MgTiNi₂Sn₂ in R3m by r2SCAN -> unscreened plasma energy of free electrons 3.49 eV, least unscreened plasma energy over polarisations 2.73 eV, lowest plasmon 14.85 eV, sunlight absorbed by an opaque piece 49 %, daylight through a 10 nm film 22 %, width of hyperbolic range 0.00 eV
MgIn₅ in P6̄m2 by r2SCAN -> unscreened plasma energy of free electrons 8.41 eV, least unscreened plasma energy over polarisations 8.03 eV, lowest plasmon 11.10 eV, plasmonic quality −ε1/ε2 at 633 nm 3.3, sunlight absorbed by an opaque piece 8 %, daylight through a 10 nm film 15 %
Pd2AuBi in Fm-3m by r2SCAN -> unscreened plasma energy of free electrons 6.17 eV, lowest plasmon 11.24 eV, sunlight absorbed by an opaque piece 39 %, daylight through a 10 nm film 23 %, mean interband ε2 from 800 to 2500 nm 23
BiPtSe in P213 by r2SCAN -> unscreened plasma energy of free electrons 3.42 eV, lowest plasmon 18.53 eV, sunlight absorbed by an opaque piece 48 %, daylight through a 10 nm film 23 %, mean interband ε2 from 800 to 2500 nm 27
Y4BS3 in Cmmm by r2SCAN -> unscreened plasma energy of free electrons 3.63 eV, least unscreened plasma energy over polarisations 3.55 eV, lowest plasmon 17.24 eV, sunlight absorbed by an opaque piece 61 %, daylight through a 10 nm film 59 %, width of hyperbolic range 0.00 eV
LaAg₃Ga₂ in Cmmm by r2SCAN -> unscreened plasma energy of free electrons 5.41 eV, least unscreened plasma energy over polarisations 4.83 eV, lowest plasmon 11.51 eV, plasmonic quality −ε1/ε2 at 633 nm 0.37, sunlight absorbed by an opaque piece 37 %, daylight through a 10 nm film 28 %
Y₃Zn₂Al₇ in R3̄m by r2SCAN -> unscreened plasma energy of free electrons 3.13 eV, lowest plasmon 14.37 eV, plasmonic quality −ε1/ε2 at 633 nm 0.14, sunlight absorbed by an opaque piece 36 %, daylight through a 10 nm film 15 %, width of hyperbolic range 0.00 eV
BaSn5 in Immm by r2SCAN -> unscreened plasma energy of free electrons 5.71 eV, least unscreened plasma energy over polarisations 3.59 eV, lowest plasmon 12.13 eV, plasmonic quality −ε1/ε2 at 633 nm 0.77, sunlight absorbed by an opaque piece 27 %, daylight through a 10 nm film 21 %
La₃Ir₂Cu₂Ge₄ in Immm by r2SCAN -> unscreened plasma energy of free electrons 3.19 eV, least unscreened plasma energy over polarisations 2.99 eV, lowest plasmon 14.48 eV, sunlight absorbed by an opaque piece 51 %, daylight through a 10 nm film 29 %, width of hyperbolic range 0.00 eV
CaIrZnIn in Cmc21 by r2SCAN -> unscreened plasma energy of free electrons 4.23 eV, least unscreened plasma energy over polarisations 2.05 eV, lowest plasmon 12.64 eV, plasmonic quality −ε1/ε2 at 633 nm 0.56, sunlight absorbed by an opaque piece 38 %, daylight through a 10 nm film 30 %
Cu2Au3 in C2/m by r2SCAN -> unscreened plasma energy of free electrons 8.08 eV, least unscreened plasma energy over polarisations 7.64 eV, plasmonic quality −ε1/ε2 at 633 nm 1.1, sunlight absorbed by an opaque piece 23 %, daylight through a 10 nm film 41 %, width of hyperbolic range 0.00 eV
ScTiCu4ZnAl in P4/mmm by r2SCAN -> unscreened plasma energy of free electrons 4.27 eV, lowest plasmon 14.76 eV, plasmonic quality −ε1/ε2 at 633 nm 0.09, sunlight absorbed by an opaque piece 46 %, daylight through a 10 nm film 39 %, width of hyperbolic range 0.00 eV